Q: What does MACE-MPA-0 (machine-learned potential) give for a neutral vacancy on the In sublattice in In₂Pt₉W (P4/mmm, no. 123) (24-atom supercell, referenced to the pure elements)?
A: The defect formation energy is 2.3 eV.

Q: What does DFT (PBEsol) give for a neutral Sn-on-Co antisite in CoZnSnO4 (Imma) (28-atom cell) (remark: doubtful: the moment doesn't fit the electron count, so bands are partly filled on this k-mesh)?
A: The DOS within ~0.4 eV of EF is 0.354 states/eV per atom, the spin polarization P close to the Fermi level is -84.51 %, the cell spin magnetic moment is 7.711 Bohr magnetons and the largest on-site spin moment is 2.341 Bohr magnetons.

Q: What does r2SCAN+SOC give for the (100) surface of CaPdCuGa2 (I-4m2) (8.5 Å film)?
A: The work function φ is 3.8 eV.

Q: What does PET-OMAD-S (machine-learned potential) give for CuSiAsS (R3m)?
A: The lowest zone-center optical phonon frequency (negative if imaginary) is 66.01 1/cm.

Task: estimate the vdW-DF-cx result for GaCoZr (101̄0) (P6̄2m, no. 189) (t_film = 19.8 Å) (remark: doubtful: it includes the strain energy of another functional's geometry).
Answer: surface energy 2.3 J/m²

Q: What does PBEsol+DMFT give for a Pt dopant on an Ir site in ZnIr₂Fe (P4/mmm, no. 123) (on 1 of 16 sublattice sites)?
A: The maximum long-time d-shell magnetic moment in the paramagnetic phase is 1.450 Bohr magnetons and the largest instantaneous d-shell magnetic moment is 2.212 Bohr magnetons.

Q: What does mTASK give for the (001) surface of Zr2Si (I4/mmm) (7.6 Å film)?
A: The work function φ is 2.2 eV.

Q: What does DFT (r2SCAN) give for BiSn₃In₃Cu₄Sb (Pm, no. 6)?
A: The atomic volume is 22 Å³/atom.

Q: What does DFT (PBEsol) give for an Al dopant on a Fe site (next to 8 Fe) in IrFe₃ (Fm3̄m, no. 225) (on 1 of 24 sublattice sites)?
A: The DOS within ~0.4 eV of EF is 0.873 states/eV per atom, the spin polarization P close to the Fermi level is -5.71 %, the cell spin magnetic moment is 66.12 Bohr magnetons and the largest on-site spin moment is 2.703 Bohr magnetons.

Task: estimate the DFT (r2SCAN) result for CrCoAs₂ (100) (Pmn2₁, no. 31) (t_film = 6.9 Å).
Answer: DOS within ~0.4 eV of EF 0.487 states/eV per atom, spin polarization P close to the Fermi level 15.39 % and largest on-site spin moment 3.180 Bohr magnetons

Q: What does DFT (PBEsol) give for La₂NSeF (110) (C2/m, no. 12) (t_film = 15.1 Å)?
A: The surface energy is 0.9 J/m².

Task: estimate the DFT (PBEsol) result for ordered Sn₀.₂₅Ge₀.₇₅Se₀.₂₅S₀.₂₅Te₀.₅ (Pm, no. 6).
Answer: mixing energy relative to SnGe₃Se₂Te₂ and SnGe₃S₂Te₂ in the R3m structure 4.738 meV/atom